Simulation summary

DFT-HSE06 gives the complex formed by a Ca-on-Hf substitution and Li in an interstitial position in monoclinic HfO₂ [P2₁/c, monoclinic] (remark: the host may rearrange around Ca_Hf–Li_i(+1); shallow levels aren't counted) a highest stable charge state of 1 e.
DFT-HSE06 gives the complex formed by an O-on-C substitution and a Sc-on-Si substitution in 4H-SiC [P6₃mc, hexagonal] (remark: shallow levels aren't counted) a highest stable charge state of 1 e and a q_min (most negative stable charge) of -1 e.